Formula & Space group & Case & Method & Remark & Result \\
\hline
diamond-cubic Ge & Fd-3m & S–O complex (S_{Ge}–O_{i}), at the measured lattice, charge +1, spin 1/2, about C1 symmetry, nucleus: Ge with 4 Ge at 2.44 to 2.45 Å, 3.92 Å from the atom with the most spin & DD-PBE0 on HSE06 geometries & the isotropic part lacks core polarization & ⁷³Ge isotropic HF parameter a -23.3 MHz; b(⁷³Ge) (hyperfine tensor with A∥ = a + 2b) -1.27 MHz \\
hafnium zirconium oxide (HfZrO4) & Cmmm & interstitial Pd (Pd_{i}) & G0W0 from r2SCAN + r2SCAN relaxation energies & a lower state may be missing; less sure for a partly filled d or f shell; an unsure finite-size correction; the host's gap may be too narrow; not converged with the cell's size; not checked against measurements & E(+3/+4) - E_VBM 1.36 eV \\
amorphous In-Zn oxide (In:Zn = 1:2) & - & O atom (bonded to 1 In and 3 Zn; 3.31 Å from the defect) at an O vacancy holding one H (charge +1; as H on metal; the missing O was bonded to 2 In and 2 Zn; nearest metals Zn at 1.9 Å, In at 2.3 Å, Zn at 2.6 Å, In at 2.7 Å and Zn at 3.1 Å) & HSE06 on r2SCAN geometries & such values missed their lab check; a learned potential made the glass & ¹⁷O NMR quadrupolar coupling parameter C_Q -2.62 MHz \\
hexagonal La2O3 & P-3m1 & Ge on La's site next to Ge on La's site, charge -1, spin 1/2, about C1 symmetry & DD-PBE0 on HSE06 geometries & this charge is never the stable one & integrated spin density summed over all Ge sites 0.50 electrons; integrated spin density summed over all La sites 0.04 electrons; integrated spin density summed over all O sites 0.46 electrons \\
gaseous ClNO2 & - & name: nitryl chloride & G0W0@ωB97X-D3(BJ)//ωB97X-D3(BJ) & - & binding energy of occupied level 7 counted down from the HOMO, degenerate levels counted once 19.7 eV; binding energy of occupied level 8 counted down from the HOMO, degenerate levels counted once 19.7 eV \\
reconstructed clean monoclinic HfO2(001) after replacing O with S at a density of 11.4 per nm² & - & recoil ejection of HfS from the surface, kick along the outward normal to the group HfS as a whole with ligands that it shared with its neighbours, which has 2 Hf-O, 4 Hf-S and 2 S-Hf bonds to the surface and whose Hf lies 1.36 Å below the highest atom, 1.06 nm² cell at 0 K, one trajectory after a recoil of 19.54 eV & r2SCAN molecular dynamics & - & net potential-energy increase ΔEp after 106.32 fs 9.94 eV; net potential-energy increase ΔEp after 127.17 fs 10.93 eV; net potential-energy increase ΔEp after 151.03 fs 11.54 eV; net potential-energy increase ΔEp after 178.03 fs 12.36 eV; net potential-energy increase ΔEp after 211.03 fs 13.57 eV; net potential-energy increase ΔEp after 253.03 fs 13.43 eV \\
V_O in a-In-Ga-Mg-O (In:Ga:Mg = 1:1:1) & - & - & HISS & a learned potential made the glass; not checked against measurements; in r2SCAN it would probably ionise first at most sites; a larger cell would probably lower r2SCAN's barrier at most sites & σ(Em,min) over sites, single vacancy hop, q = 0 0.48 eV \\
interfacial In at coincident Mo(110)/TiN(001) & - & one solute atom per 0.84 nm², matched at 12:10 surface cells, rotated by 26.2°, TiN strained by -1.9% and -4.1% & r2SCAN & not checked against measurements; an idealized interface, with no sites tried inside the TiN; the fracture surfaces are metastable & free-surface segregation energy, solute on the TiN fracture surface, referenced to a substitutional site in bulk molybdenum (negative if bound) 0.00 eV \\
gas-phase dissociation W(CO)5(PMe3) → W(CO)4(PMe3) + CO & - & - & r2SCAN-D4//ωB97X-D3(BJ) & not checked against measurements & BDE(0 K) 2.14 eV \\
non-crystalline In-Ga oxide of metal composition In:Ga = 1:2 & - & O atom (neighbours Ga at 1.95 Å (which has 5 O), Ga at 1.99 Å (6 O), In at 2.13 Å (6 O), Ga at 2.34 Å (5 O); 2.4 Å from the defect) at interstitial H (charge -1; as H on metal; nearest metals Ga at 1.7 Å, Ga at 1.9 Å, In at 3.3 Å, Ga at 3.4 Å and Ga at 3.4 Å) & LAK on r2SCAN geometries & such values missed their lab check; a learned potential made the glass; usually not the lowest form at this charge & ¹⁷O NMR quadrupolar coupling parameter C_Q 1.57 MHz; EFG asymmetry parameter η 0.52 \\
monoclinic ZrO2 & P2_1/c & Cl–F complex (Cl_{O}–F_{i}), charge +1, spin 1/2, on the O site with 3 Zr at a mean 2.09 Å, about C1 symmetry, nucleus: O with 4 Zr at 2.17 to 2.26 Å, 2.66 Å from the atom with the most spin & r2SCAN on HSE06 geometries & this charge is never the stable one & e²qQ/h for ¹⁷O -0.80 MHz; spin density integrated over the atom's Voronoi cell 0.026 electrons \\
(001) surface of CuCl2 & - & reaction Cu(CNCH3)* + 2 Cl* → Cu vacancy + CuCl2(CNCH3)(g) at a top Cu atom (originally bonded to 4 Cl), 1.67 nm² cell & RPBE//r2SCAN+rVV10 & not checked against measurements; a lower magnetic state may exist; a structure isn't fully relaxed; another spin state is close in energy; includes a change of distant moments; its electronic state is in doubt & etch product desorption energy 0.78 eV \\
second transition state in the aqueous oxidation of the Si-Ge bond of Si(GeH3)2(OH)-GeH3 (a cluster model of SiGe) by H2O2 with HCl & - & 3 further explicit waters, etchant at 1 mol/L, its parts already together, multistep oxidation; at this point: Si-O forms, Ge-O forms, Si-Ge breaks and O-O breaks & B3LYP-D4/C-PCM & a structure keeps a stray imaginary mode & Si–Ge_LG distance (LG: leaving group) 2.490 Å; abs(ν_imag) 482 cm⁻¹; forming Si–O bond distance 2.893 Å; angle between the forming bond and the leaving-group bond 101 ° \\
elementary step Hf(HCl)(NH2)Cl* → Hf(NH2)Cl* + HCl* on HfN(100) with mixed Hf/N termination & - & - & RPBE//rev-vdW-DF2 & freeing the products takes more than this barrier; a reactant or product has no intact minimum; further bonds break past the saddle & activation barrier relative to the adsorbed reactant 0.04 eV \\
H_O defect, a single H in place of O, in a-SnO2 & - & charge 0, with H bonded to Sn at 1.82 Å, Sn at 1.96 Å, and 2.65 Å from the nearest O & r2SCAN & a learned potential made the glass & QTAIM charge of H -0.40 e \\
an extra Zn atom in amorphous Ti38B25N37 & - & relaxed from the largest voids, mean over sites & r2SCAN & not checked against measurements; a learned potential made the glass & formation energy in the Zn-rich limit (bulk Zn reference) 1.27 eV \\